First-principles data

formula & case & method & remark & energy of molecular adsorption, with negative values meaning bound [eV] \\
\hline
amorphous InGaZnO$_4$ surface with an OH density of 6.9 nm⁻² & MoO2Cl2 adsorbed on a full inhibitor layer of aniline (bound by aniline + OH* → C6H6N* + H2O; 4.3 per nm²), 1.16 nm² cell & optB88-vdW//r²SCAN+rVV10 & not checked against measurements; one patch of a glass that a learned potential made; the slab has a lower form & -0.73 \\
β-Si3N4(0001) with 6.0 OH and 6.0 NH per nm² & dimethylbis(methylcyclopentadienyl)hafnium adsorbed, 1.50 nm² cell & optB88-vdW//r²SCAN+rVV10 & not checked against measurements; the slab has a lower form & -0.92 \\
clean (110) facet of W & methoxo(methyl)bis(methylcyclopentadienyl)hafnium adsorbed on a full inhibitor layer of acetic acid (bound by AcOH → C2H3O2* + ½ H2; 7.4 per nm²), less one molecule per cell,, 1.48 nm² cell & r²SCAN+rVV10 & not checked against measurements & -0.55 \\
SiO$_2$(101) (α-cristobalite, 4.9 Si-H/nm²) & HfCl4 adsorbed, 1.63 nm² cell & HSE06-D3(BJ)//r²SCAN+rVV10 & not checked against measurements & -0.55 \\
clean (0001) facet of Ru & trimethylaluminium adsorbed on a full inhibitor layer of acetic acid (bound by AcOH → C2H3O2* + ½ H2; 7.6 per nm²), less one molecule per cell,, 1.57 nm² cell & optB88-vdW//r²SCAN+rVV10 & not checked against measurements; the inhibitors move aside, over an unknown barrier & -0.75 \\
TiN (100), bare & tricarbonyl(2,3-dimethylbutadiene)ruthenium adsorbed on a full inhibitor layer of acetylacetone (enol) (bound by Hacac → C5H7O2* + ½ H2; 3.4 per nm²), less one molecule per cell,, 1.78 nm² cell & optB88-vdW//r²SCAN+rVV10 & not checked against measurements; its electronic state is in doubt & -0.60 \\
Si0.5Ge0.5(100)-(2×1), with one Cl on each dimer atom & GeH4 adsorbed, 1.22 nm² cell & ωB97M-V//r²SCAN+rVV10 & not checked against measurements; one random arrangement of the alloy & -0.16 \\
bare a-HfO$_2$ & MoCl5 adsorbed, 1.19 nm² cell & optB88-vdW//r²SCAN+rVV10 & not checked against measurements; one patch of a glass that a learned potential made & -3.04 \\